DFT results

1. UErTe4 [Imm2], (011) face: r²SCAN (remark: on the second side of (011), O next to U, H to Te and U) EFS(H2O dissociation, adjacent fragments, r²SCAN) -0.09 eV
2. MgCu2 [Fd-3m], (311) surface: r²SCAN (remark: on (311), O next to Cu and Mg, H to Cu) EFS(H2O dissociation, adjacent fragments, r²SCAN) -1.94 eV